formula; symmetry; case; method; mean nearest-neighbour distance [Å]; extent of the slab's atomic coordinates along the surface normal [Å]; separation of the closest pair of atoms [Å]
BaCa; Pm-3m, #221; (1 1 0) facet, d_slab = 9.8 Å; GGA-PBEsol; 3.918; 6.482; 3.854
θ-Al2O3; C2/m; (100) surface, 11.6 Å film; GGA-PBE; 1.807; 9.747; 1.770